- ordered Mg0.75Zn0.25S (Pmn21): hybrid DFT (HSE06) theoretical least direct gap 4.29 eV
- wolframite-type MnMoO4: spin-polarised G0W0@HSE06 (with r²SCAN+U's spin-orbit coupling added) splitting of the conduction edge between the spins by G0W0 from HSE06 with spin-orbit coupling 0.00 eV, band gap by G0W0 from HSE06 with spin-orbit coupling 2.85 eV, margin from the conduction edge up to the lowest empty d level by G0W0 from HSE06 with spin-orbit coupling 0.00 eV
- MgMn2S4 (I41/amd): DFT (r2SCAN) magnetic moment 0.00 μB per atom
- Ca1 P1 Rb1 S4(010) slab (P21/m): DFT (r2SCAN) surface energy 0.21 J/m²
- Pt2CuSn (I4/mmm): DFT (r2SCAN) formation energy -0.36 eV per atom
- MgFeCrO4 (Imma): r²SCAN+U formation energy -2.35 eV per atom
- Cr3 Ga1 S6 (P3m1): DFT (r2SCAN) shear modulus 41 GPa, Young's modulus 105 GPa
- Ho1 Pt5 Si1 (P4/mmm): DFT (r2SCAN) bulk modulus 208 GPa
- MnFe2Ga3 (C2/m), (010) surface: DFT (r2SCAN) work function 4.62 eV
- Ti4As3 (I-43d): DFT (r2SCAN) bulk modulus 141 GPa
- Ge1 O4 Ti1 (I41md): DFT (r2SCAN) volume 9.9 Å³ per atom
- Li2 Pd1(20-21) slab (P6/mmm): DFT (r2SCAN) surface energy 0.82 J/m²